Computed values

Co2SbAsSe2 (space group P2_1); HSE06 hybrid DFT; average of the 4 shortest interatomic distances from the Se site: 2.437 angstrom
Ag4SiGeSe6 (space group Cm); r2SCAN meta-GGA; average of the 4 shortest interatomic distances from the Se site: 2.555 angstrom
MgCu2SiSeTe3 (space group Cm); HSE06 hybrid DFT; average of the 4 shortest interatomic distances from the Se site: 2.463 angstrom